{"compound": "Pt2SiV", "space_group": "P2_1/m, No. 11", "method": "GGA-PBEsol", "formation energy [eV atom⁻¹]": -0.5}